DFT results

crystal & space group & case & functional & surface formation energy [J m⁻²] \\
\hline
Nb2WSi2 & P4/mbm & (100) surface, 6.6 Å film & SevenNet-0 (machine-learned potential) & 2.38 \\
La$_{4}$Zn$_{3}$Ga(11-20) & R-3m & d$_{slab}$ = 10.4 Å & PBEsol & 0.87 \\